Formula & Case & Functional & Remark & Result \\
\hline
hydroxylated bixbyite In2O3(111), with 3.4 bridging OH per nm² & 1.78 nm² cell & r²SCAN+rVV10 & - & HOMO level of the slab's upper half relative to vacuum -5.77 eV; local LUMO energy in the slab's upper half (vacuum level as zero) -4.00 eV \\
reaction HBr* → Br* + H* on Si-terminated C54-TiSi2(111) precovered with 8.8 Br per nm² & 1.36 nm² cell & harmonic transition-state theory on optB88-vdW//rev-vdW-DF2 & the same calculation in rev-vdW-DF2 missed its lab check on clean surfaces' barriers; the surface itself rearranges; the layer has a lower arrangement that the search missed; the layer rearranges into a higher form than its reference, and a lower one may exist; the search may have missed a lower arrangement of the layer; may include a further rebuilding of the surface; the layer is metastable & base-10 logarithm of the per-site reverse rate constant in s⁻¹ at 300 °C and unit coverages -2.9 \\
fcc Cu & migration of the Mo_Cu–Va_Cu pair, path: the lowest for long-range travel & DFT (PBEsol) & - & E_mig 0.93 eV \\
gas-phase dissociation SiCpF → SiCp + F & - & CCSD(T)//ωB97X-D3(BJ) & not checked against measurements & bond strength (BDE, 0 K) 6.31 eV \\
otherwise H-covered Ge(001)-2×1, with its top layer of Si & band of the bend of H bonded to two Si (the lower in wavenumber of 2 such; one mode per cell) at the reacting site after the step Cl* + H* → HCl(g) (with both atoms from the first of two neighbouring top atoms that aren't dimerised (SiH-Cl and SiH-H); each site atom also has an outer H), 2.6 nm² cell & rev-vdW-DF2 & the product may have lower forms & harmonic wavenumber 535 cm-1 \\
aqueous SiH2F-GeH3 & before any attack on the bond shown by the dash & B3LYP-D4/C-PCM & - & silicon–germanium separation along the bond to the leaving group 2.388 Å \\
gaseous TaCl(OH) & name: chloro(hydroxo)tantalum & ωB97X-D3(BJ) & a ground state's spin is unsure & r(Ta-Cl) 2.324 Å; r(Ta-O) 1.878 Å; Cl-Ta-O bond angle 179 deg \\
butanal adsorbed on β-Si3N4(0001) with 6.0 NH2 and 6.0 NH per nm² & coverage 0.67 per nm², reacted: C4H10NO (with NH2 from the surface, on Si) & RPBE-D3//r²SCAN+rVV10 & not checked against measurements; other products may be lower & reaction energy for chemisorption from the gas, with reaction at the surface (negative = exothermic) -0.84 eV \\
oxygen vacancy in 3:1:2 amorphous In-Ga-Zn oxide (In:Ga:Zn cation ratio) & 168-atom sample no. 6, Fermi level at the conduction band minimum, against ½O2 & HSE06 (relaxed in HSE06) & a learned potential made the glass; not checked against measurements & formation energy of the most favorable site in the +2 charge state 1.68 eV \\
single Zn atom on freestanding pristine monolayer MoTe₂ in the 1H phase & - & RPBE on r²SCAN+rVV10 geometries & the same calculation in r2SCAN+rVV10 missed its lab check & binding energy at the most stable site, relative to the free atom (positive = bound) -0.13 eV; relative energy of the permeation transition state (reference: isolated atom) 2.56 eV \\
underdense amorphous InGaZnO₄ of density 5.24 g/cm³ & Ga atom (bonded to 4 O; 2.59 Å from the defect) at an O vacancy (charge +2; the missing O was bonded to 2 Ga and 1 Zn; nearest metals Ga at 2.2 Å, Zn at 2.3 Å, Ga at 2.6 Å, Zn at 3.0 Å and Ga at 3.3 Å) & LAK on r²SCAN geometries & such values missed their lab check; a learned potential made the glass; the structure isn't a minimum in HSE06; includes a lasting rearrangement of the glass & ⁷¹Ga quadrupolar coupling constant C_Q 34.8 MHz \\
4H-SiC(0001):H (one Si–H bond per topmost Si) & reaction Si-H* + MoOCl4 → Si-(MoOCl4·H)*, 0.98 nm² cell, gas at 10 Pa & transition-state theory on r²SCAN+rVV10 & this method missed its lab check on sticking probabilities; an electron probably moves on adsorption; on the hexagonally stacked one of this polytype's two terraces; the product can fall back, so it assumes a further step that takes 1 s & log10 of the net rate per site in s⁻¹ at 150 °C, for this reaction in the absence of competing ones -15.9; log10 of the net rate per site in s⁻¹ at 250 °C, for this reaction in the absence of competing ones -13.1; log10 of the net rate per site in s⁻¹ at 350 °C, for this reaction in the absence of competing ones -11.3; log10 of the net rate per site in s⁻¹ at 450 °C, for this reaction in the absence of competing ones -11.2 \\